First-principles data

| compound | space group | case | functional | remark | result |
|---|---|---|---|---|---|
| a-InGaZnO₄ at a low density of 4.75 g/cm³ | - | O atom (bonded to 2 Ga and 1 Zn; 2.81 Å from the defect) at interstitial H (charge -1; as a hydroxyl; nearest metals Zn at 2.5 Å, In at 2.9 Å, Ga at 3.3 Å, Ga at 3.4 Å and Zn at 3.6 Å) | HSE06 on r2SCAN geometries | such values missed their lab check; a learned potential made the glass; it may ionize in a larger cell; metals trap two of the electrons, and in HSE06 such forms are almost never as stable as charge +1 | ¹⁷O C_Q 5.66 MHz |
| isolated slab with 6 metal-atom layers built from bulk ferroelectric Pca21 HfO₂ in the (010) orientation | - | P ∥ c, 1 H₂O(ads) per face, 26 Å² cell | one-shot HSE06 on r2SCAN+rVV10 orbitals and geometries | the same calculation in r2SCAN+rVV10 missed its lab check | surface energy σ (mean of both faces, relative to the crystal and free H2O at 0 K) 0.8 J m-2; [E(slab + n H₂O) − E(bare slab) − n E(H₂O)]/n -1.829 eV |
| elementary step CCCHCCC* + * → CHCCC* + C2* on Mo(321) | - | - | rev-vdW-DF2 | this method missed its lab check | activation barrier relative to the adsorbed reactant 0.66 eV |
| a shorted capacitor of polar (Pca21) Hf0.5Zr0.5O2 (111) between Ru(0001) electrodes | - | 6 cation planes thick, ordered alloy, hcp Ru strained to fit the film, abrupt single-domain model, polarization counted from cubic fluorite, with 1/2 O added for each outermost cation at its top interface, polarized away from the top interface | TASK on r2SCAN+rVV10 geometries | the same calculation in HSE06 missed its lab check | electron injection barrier at the electrode from which the polarization points away 2.77 eV; E_C − E_F at the interface that the polarisation points towards 2.44 eV; Schottky barrier for holes Φ_Bp (P away from the contact) 2.54 eV; φ_Bp at the interface where P points from the film into the electrode 2.87 eV |
| Al-Al contact between fcc (111) faces with interfacial C at 8 at/nm² | - | layers listed bottom to top, parallel close-packed rows, the two electrodes aligned | PBEsol + Landauer transport | the same calculation in r2SCAN missed its lab check on sharp joins of pure metals; an idealized interface | specific resistance 0.553 fΩ m²; mean electron reflectance 44.9 %; ballistic Landauer conductance per unit area 0.8124 ×10¹⁵ S/m² |
| O interstitial near the SiO₂/Si₃N₄ interface | - | 1.9 Å from interface 1 in a-SiO₂, bonded to 2 Si for q = +2 and to 2 Si for q = -2 | hybrid DFT (HSE06) | one site in one model; a metastable level; includes a wider rearrangement of the stack; the defect moves or rebonds away from this site; this method missed its lab check; includes rebonding | configuration-coordinate difference ΔQ between the 0 and -1 charge states 17.7 amu^½ Å |
| amorphous In-Ga-O with In:Ga = 1:1 | - | H atom (neighbours Ga at 1.68 Å (which has 4 O), In at 1.92 Å (5 O); nearest O at 2.63 and 2.65 Å) at an O vacancy holding one H (charge +1; as H on metal; the missing O was bonded to 1 In and 3 Ga; nearest metals Ga at 1.8 Å, In at 2.0 Å, Ga at 2.5 Å, Ga at 2.7 Å and Ga at 3.0 Å) | LAK on r2SCAN geometries | such values missed their lab check, which had only other elements; a learned potential made the glass | NQCC C_Q for ²H 0.083 MHz; η (EFG) 0.04 |
| Be–Si pair (neutral atoms, isolated) | - | pair energy minus the sum of the isolated-atom energies, lowest state found | scalar-relativistic PBE0 | not checked against measurements | interaction energy at a separation of 0.05 Å 11511.7 eV; interaction energy at a separation of 0.07 Å 7363.2 eV; interaction energy at a separation of 0.1 Å 4394.5 eV; interaction energy at a separation of 0.125 Å 3090.9 eV; interaction energy at a separation of 0.15 Å 2280.1 eV; interaction energy at a separation of 0.2 Å 1380.7 eV |
| wurtzite AlN | P63mc | Be on Al's site next to a vacancy of Al, net spin 1 μB at charge +1 and 0 μB at charge 0, in a metastable form at charge +1 | hybrid DFT (HSE06) | the same atoms are lower as another defect; may be a broken-symmetry spin state; the spin is unsure; from an extrapolated curve; such values missed their lab check | lattice relaxation energy in charge state +1, starting from the relaxed structure of charge state 0 0.96 eV; Huang–Rhys factor S for relaxation in charge state +1 from the geometry of charge state 0 18 |
| anatase TiO2 with 1 Be for Ti and 1 O vacancy in 12 formula units | - | lowest arrangement found, stress-free, space group Cm, the ideal anatase cell's axes a ≤ b | DFT-PBEsol | the same calculation in PBEsol on the r2SCAN+rVV10 structure missed its lab check | high-frequency dielectric constant along a 6.14; ε_∞ along b 5.90; ε_∞ along c 5.74 |
| gas-phase reaction BMe2(OtBu) → BMe2(OH) + Me2C=CH2 | - | - | transition-state theory on PBE0-D3(BJ) | not checked against measurements | common logarithm of the unimolecular rate coefficient in the high-pressure limit (s⁻¹), 200 °C -10.2; common logarithm of the unimolecular rate coefficient in the high-pressure limit (s⁻¹), 300 °C -5.9; common logarithm of the unimolecular rate coefficient in the high-pressure limit (s⁻¹), 400 °C -2.9 |
| 4H-SiC(0001), with one H on each top Si atom | - | band of the bend of SiH bonded to three C (6 modes per cell) at the reacting site after the step Si-H* + SiMe3(NMe2) → Si-SiMe3* + HNMe2, 1.0 nm² cell | rev-vdW-DF2 | not checked against measurements; the product may have lower forms; less sure, as it couples to atoms that were held | out-of-plane IR intensity per cell 0.1 km/mol |
| Si(001)-2×1 with adsorbed H on all spectator sites | - | band of the Si-Cl stretch of Cl bonded to Si (2 modes per cell) at the reacting site after the step SiH2Cl2(g) → SiH2Cl* + Cl* (at the two atoms of one dimer (bare Si and bare Sn)), supercell cross-section 2.4 nm² | rev-vdW-DF2 | the product may have lower forms | mean internuclear distance r of the bonds taking part in the stretch 2.090 Å |
| NaCu₄Sb₂ | R3̄m | r2SCAN lattice parameters and atomic positions | r2SCAN with spin–orbit coupling + Boltzmann transport with a constant mean free path | the same calculation in r2SCAN missed its lab check; the mean Hall coefficient's sign depends on the scattering that is assumed; so anisotropic that a polycrystal's value can lie far from the mean; numerically unsure, as it hardly conducts in one direction | weak-field ordinary Hall coefficient at 295 K with the magnetic field along the a axis 17.4 ×10⁻¹⁰ m³/C; weak-field ordinary Hall constant at 295 K for a c-axis field (positive if hole-like) 5.06 ×10⁻¹⁰ m³/C; direction-averaged ordinary low-field Hall coefficient R_H at 295 K (negative for electrons) 13.3 ×10⁻¹⁰ m³/C |
| ordered In₀.₁₂₅Al₀.₈₇₅N | Cm | point defect K_{In}, ordered phase of the alloy | r2SCAN with HSE06 band edges + a polaron self-interaction correction | such peaks were too low in GaN | emission maximum assuming radiative electron capture by a center of charge -1 1.13 eV |
| gas-phase dissociative electron attachment e⁻ + CH3CHFCH3 → iPr⁻ + F | - | parent molecule: 2-fluoropropane | B2GP-PLYP-D3(BJ)//ωB97X-D3(BJ) | not checked against measurements | thermodynamic threshold energy at 0 K 5.16 eV |